* wurtzite Al0.75Sc0.25N with Ca on 6.25% of the cation sites and compensating vacancies on 2.08% of the N sites, stress-free, one quasi-random Al33Sc12Ca3N47 cell, uniform polarization reversal through the layered hexagonal structure: LDA (remark: the same calculation in r2SCAN+rVV10 missed its lab check; real films switch at far lower fields) E_c (intrinsic, max. path slope, forward) 11.6 MV/cm, intrinsic coercive field from max. dE/dP along the path, backward switching 8.0 MV/cm
* Hf0.5Zr0.5O2:Y (Pca2₁, 6.25% cation-site substitution, 1.56% of O sites vacant for charge balance), (111)-oriented film at -1% epitaxial strain, biaxial, one Hf15Zr15Y2O63 special quasirandom structure, uniform switching through the t-phase: r²SCAN (remark: the same calculation in r2SCAN+rVV10 missed its lab check; probably an upper bound; real films switch at far lower fields) E_c (intrinsic, max. path slope, forward) 10.2 MV/cm, intrinsic coercive field from max. dE/dP along the path, backward switching 8.4 MV/cm
* polar orthorhombic (Pca21) Hf0.5Zr0.5O2 with Gd on 3.12% of the cation sites, Sc on 3.12% of the cation sites and compensating vacancies on 1.56% of the O sites, stress-free, one quasi-random Hf15Zr15GdScO63 cell, uniform polarization reversal with the polar and spacer layers swapping roles: r2SCAN+rVV10 (remark: this method missed its lab check; another path to the same state is lower; real films switch at far lower fields) E_c (intrinsic, max. path slope, forward) 16.2 MV/cm, intrinsic coercive field from max. dE/dP along the path, backward switching 13.4 MV/cm
* HfO2 in the polar orthorhombic Pca2_1 structure with Al replacing 3.12% and Sc replacing 3.12% of the cations, charge-balanced by vacancies on 1.56% of the O sites, zero pressure, single Hf30AlScO63 SQS realization, uniform (no nucleation or domain walls) switching via Pbcm with through-plane O displacement past the cations: LDA (remark: the same calculation in r2SCAN+rVV10 missed its lab check; real films switch at far lower fields) E_c (intrinsic, max. path slope, forward) 19.4 MV/cm, intrinsic coercive field from max. dE/dP along the path, backward switching 15.9 MV/cm
* w-Al0.67Sc0.33N:In with In at 2.08% of cation sites, stress-free, one Al31Sc16InN48 SQS, homogeneous ferroelectric reversal along the path through the layered-hexagonal nonpolar reference: r²SCAN (remark: the same calculation in r2SCAN+rVV10 missed its lab check; real films switch at far lower fields) E_c (intrinsic, max. path slope, forward) 13.7 MV/cm, intrinsic coercive field from max. dE/dP along the path, backward switching 13.7 MV/cm
* polar orthorhombic HfO2 (space group 29) with a cation-site Ti fraction of 6.25%, film orientation (111), biaxial strain -1%, one Hf30Ti2O64 SQS, switching path: uniform, via Pbcm, oxygen through the cation planes: LDA (remark: the same calculation in r2SCAN+rVV10 missed its lab check; real films switch at far lower fields) E_c (intrinsic, max. path slope, forward) 18.3 MV/cm, intrinsic coercive field from max. dE/dP along the path, backward switching 18.2 MV/cm
* Hf0.5Zr0.5O2:Ga (Pca2₁, 6.25% cation-site substitution, 1.56% of O sites vacant for charge balance), (001)-oriented film at +1% epitaxial strain, biaxial, one Hf15Zr15Ga2O63 special quasirandom structure, uniform switching through the t-phase: GGA-PBEsol (remark: the same calculation in r2SCAN+rVV10 missed its lab check; the tetragonal structure is distorted; real films switch at far lower fields) E_c (intrinsic, max. path slope, forward) 7.8 MV/cm, intrinsic coercive field from max. dE/dP along the path, backward switching 6.9 MV/cm
* polar orthorhombic (Pca21) Hf0.5Zr0.5O2 with Bi on 12.5% of the cation sites and compensating vacancies on 3.12% of the O sites, stress-free, one quasi-random Hf14Zr14Bi4O62 cell, uniform polarization reversal with oxygen crossing the cation planes, through Pbcm: LDA (remark: the same calculation in r2SCAN+rVV10 missed its lab check; real films switch at far lower fields) E_c (intrinsic, max. path slope, forward) 16.8 MV/cm, intrinsic coercive field from max. dE/dP along the path, backward switching 14.8 MV/cm
* Hf0.5Zr0.5O2:Ca (Pca2₁, 3.12% cation-site substitution, 1.56% of O sites vacant for charge balance), film orientation (001), biaxial strain +3%, one Zr16Hf15CaO63 SQS, switching path: uniform, via Pbcm, oxygen through the cation planes: GGA-PBEsol (remark: the same calculation in r2SCAN+rVV10 missed its lab check; real films switch at far lower fields) E_c (intrinsic, max. path slope, forward) 15.9 MV/cm, intrinsic coercive field from max. dE/dP along the path, backward switching 15.8 MV/cm
* polar orthorhombic Hf0.5Zr0.5O2 (space group 29) with a cation-site Ti fraction of 6.25%, film orientation (111), biaxial strain +1%, one Hf15Zr15Ti2O64 SQS, switching path: uniform, via Pbcm, oxygen through the cation planes: r2SCAN+rVV10 (remark: this method missed its lab check; real films switch at far lower fields) E_c (intrinsic, max. path slope, forward) 14.4 MV/cm, intrinsic coercive field from max. dE/dP along the path, backward switching 15.3 MV/cm
* ZrO2:Sb (Pca2₁, 18.8% cation-site substitution, 4.69% of O sites vacant for charge balance), zero pressure, single Zr26Sb6O61 SQS realization, uniform (no nucleation or domain walls) switching via Pbcm with through-plane O displacement past the cations: LDA (remark: the same calculation in r2SCAN+rVV10 missed its lab check; real films switch at far lower fields) E_c (intrinsic, max. path slope, forward) 17.2 MV/cm, intrinsic coercive field from max. dE/dP along the path, backward switching 10.3 MV/cm
* Hf0.5Zr0.5O2:Mg (Pca2₁, 3.12% cation-site substitution, 1.56% of O sites vacant for charge balance), film orientation (111), biaxial strain -1%, one Zr16Hf15MgO63 SQS, switching path: uniform, via Pbcm, oxygen through the cation planes: r²SCAN (remark: the same calculation in r2SCAN+rVV10 missed its lab check; real films switch at far lower fields) E_c (intrinsic, max. path slope, forward) 16.1 MV/cm, intrinsic coercive field from max. dE/dP along the path, backward switching 16.3 MV/cm